- S substituting for Sc at the Σ11 (113)[1-10] symmetric tilt grain boundary in L12 Al3Sc, substituting on the most compressed Sc site, one solute atom per 1.11 nm²: r²SCAN (remark: not checked against measurements; the solute relaxes over 1 Å off that site) ΔE_seg from a substitutional site in bulk Al3Sc (negative = attractive) -0.37 eV
- Si occupying Al sites at the coincidence-lattice interface of Al3Sc(111) against Ta-terminated TaN(0001) (WC structure), solute on an Al site 3.6 Å from the interface, one per 0.87 nm², 1:4 cell match, 0° rotation, TaN strain -1.6% and -1.6%: r²SCAN (remark: not checked against measurements; an idealized interface, with no sites tried inside the TaN) ΔE_seg from a substitutional site in bulk Al3Sc (negative = attractive) -0.21 eV
- atom of sulfur replacing scandium at the coincidence interface joining the (111) face of Al3Sc to the (0001) face of ruthenium, on the Sc site 0.6 Å from the interface, 1 solute atom per 0.87 nm², 3:13 surface cell match, 16.1° rotation, Ru strained by 2.7% and 2.7%: r²SCAN (remark: not checked against measurements; an idealized interface, with no sites tried inside the Ru) ΔE_seg from a substitutional site in bulk Al3Sc (negative = attractive) -1.03 eV
- Al3Sc(111)/SiO2(0001) coincidence interface (α-quartz, O-terminated), Cu on Al site, one solute atom per 0.87 nm², with SiO2 strained 1.7% and 1.7% to fit a 3:4 surface-cell match at 30° rotation: RPBE (remark: not checked against measurements; an idealized interface, with no sites tried inside the SiO2; the partner has distorted; a lower structure may exist; the solute relaxes over 1 Å off that site) segregation energy at the most stable site, relative to a substitutional site in bulk Al3Sc (negative = favorable segregation) -0.74 eV